Rb₃Tm₃NpS₈ (R-3m, rhombohedral)
functional: r2SCAN+rVV10
Np-site m_spin magnitude (incl. SOC, excl. 4f moments): 2.77 μ_B
net spin magnetic moment with spin-orbit coupling, excluding 4f moments: 2.87 μB per formula unit